Calculated properties

Crystal & Symmetry & Functional & Result \\
\hline
InMnSn & P4/nmm, No. 129 & PBEsol & K_0 63 GPa \\
In3SeS & P2/m & optB88-vdW & near-Fermi-level density of states (DOS, window half-width ≈ 0.2 eV) 0.252 states/eV per atom \\